yttrium orthoaluminate perovskite by r2SCAN meta-GGA → formation enthalpy -3.65 eV per atom; vs experiment: formation enthalpy = -1813.4 kJ/mol (perovskite, 298 K)
antifluorite Mg2Sn (space group Fm-3m) by revPBE → formation enthalpy -0.18 eV per atom; vs experiment: formation enthalpy = -76.57 kJ/mol, or -0.2645 eV/atom (antifluorite, 300 K)